HSE predicts that RhPt3Al4 in R3 has a N(E) within ~0.4 eV of E_F of 0.362 states/eV per atom.

r²SCAN predicts that neutral Al on the Y site in YNi4GaAl2 in R-3m, #166 (32-atom cell) has a mean outward NN displacement Δr around the defect of -0.028 Å and a largest displacement magnitude among host-lattice atoms of 0.104 Å.

r2SCANh gives CsNa2H2F in Immm, #71 a theoretical widest band gap in the vicinity of the Fermi level of 3.830 eV and a theoretical HOMO-LUMO gap of 3.830 eV.

BEEF-vdW gives a (101) film of Ag2In (about 8 Å thick ({610} on the underlying cubic axes), with Bi for the outermost In) a theoretical band gap of 0.00 eV.